Calculated properties

| formula | system | functional | remark | result |
|---|---|---|---|---|
| O_i in a TiN(001)/a-ZrO₂/TiN(001) stack with 5.2 extra O atoms/nm² | 2.3 Å inside the electrode from interface 1, 8.6×10¹³ per cm² | HSE06 | one site in one model; the defect moves or rebonds away from this site; includes a wider rearrangement of the stack; not checked against measurements | defect formation energy, E_F set by the metal electrode, μ from the total energy of the O₂ molecule -0.17 eV |
| one Mg atom on free-standing monolayer 1H-WSe2 with O in place of one Se of the upper face | where it lands from below | r2SCAN+rVV10 | - | electrons lost by Mg according to Bader charge analysis 0.38 e; Hirshfeld magnetic moment of Mg 0.00 μB; net spin magnetization 0 μB; minimum Mg–Se distance 3.17 Å |